First-principles data

formula; symmetry; theory; result
Mg2Sc; P6/mmm; r²SCAN; incompressibility 47 GPa
AcCFN2; P21/m; r²SCAN; V/N 14.7 Å³/atom
NaCl-type dysprosium antimonide; -; r2SCAN+rVV10; formation energy from the elements -1.39 eV/atom
C34H32N4O8Zn2; P-1; r2SCAN+rVV10; "nitrogen 2p occupation number per atom 3.5; nitrogen 2p band centre (filled states only, valence band top at zero) -4.37 eV; hydrogen 1s occupation number per atom 0.7; hydrogen 1s band centre (filled states only, valence band top at zero) -5.57 eV; zinc 3d occupation number per atom 9.9; zinc 3d band centre (filled states only, valence band top at zero) -4.74 eV"